DFT results

WC predicts that a (0 0 1)-oriented orthorhombic ScPtGe surface (Pnma, orthorhombic) (14.8 Å thick film) has a workfunction of 3.15 eV.
r2SCAN gives Bi substituting for Sn (site 2 of 3) in Sn3Ge3Se5Te (P3m1) (1 in 9) an energy of substitution of 0.90 eV.
r2SCAN gives orthorhombic ordered Cs₀.₅Li₀.₅CuBr₂ (I222, orthorhombic) an average electron effective mass of 0.56 m_0.
HSE06 predicts that the (100) surface of RaBiO2I (Cmcm) (9.2 Å film) has a calculated lowest direct bandgap of 1.684 eV.
HSE06 gives a (101) film of W2Cr (about 12 Å thick ({310} on the underlying cubic axes), with Mo for the outermost W) a calculated E_g of 0.00 eV.
PET-MAD-S 1.6 (machine-learned potential) predicts that monoclinic SrAu₂SnSe₂S₂ (C2, monoclinic) (remark: doubtful: it relaxed to a cell whose proportions differ from the given one's by over 8%) has a v_t (polycrystal) of 1.090 km s⁻¹ and an elastic Debye temperature θ_D of 120.6 K.
HISS gives neutral interstitial Cu in monoclinic ordered Hf₀.₅Ti₀.₅Se₁.₅Te₀.₅ (P2₁/m, monoclinic) (simulation box of 24 atoms) a density of states within about 0.4 eV of the Fermi energy of 0.286 states/eV per atom.
r2SCAN predicts that monoclinic VIr₂Te₃Se₃ (Cm, monoclinic) has a density of states within about 0.4 eV of the Fermi energy of 0.416 states/eV per atom, an electron spin polarization in an energy window around E_F of 16.20 % and a highest spin moment of any atom of 1.958 Bohr magnetons.